First-principles data

1. FeO₂Br in C2/m, using the FeO₂I cell parameters: HSE calculated Eg 0.55 eV